First-principles data

diamond cubic silicon (Fd3̄m, No. 227), substitutional thallium, charge 0, spin 1/2, about C3v symmetry, nucleus: Si with 4 Si at 2.35 to 2.36 Å, 3.71 Å from the atom with the most spin, mean of 3 alike / PBEsol on HSE06 geometries (remark: probably depends on the cell's size) / integrated spin magnetization in the atom's Voronoi volume 0.023 electrons